Sr-La-In compound SrLa5In6 (Immm) by r²SCAN → formation enthalpy -0.62 eV per atom